{"formula": "tetragonal rutile SnO2", "case": "interstitial lithium (Li_i), in the q = +1 charge state", "xc": "r²SCAN + T-matrix", "remark": "not checked against measurements; the defect's scattering is probably a little low; a charged defect's resonance can depend on the cell's size", "first (lowest) phonon-scattering resonance frequency, from phase shifts, whether sharp or broad [THz]": 2.6}